We ran r2SCAN+rVV10 on InGa$_3$O$_6$ in Cm and found that its mass per unit volume is 6.11 g/cm3, its E$_{compound}$ − E$_{competing}$ phases is 102 meV per atom and its cohesion energy is 4.87 eV atom⁻¹.
We ran PBEsol on TaVC in P3m1 and found that its mass per unit volume is 11.09 g/cm3, its E$_{compound}$ − E$_{competing}$ phases is 58 meV per atom and its N(E$_F$) is 0.31 per eV per atom.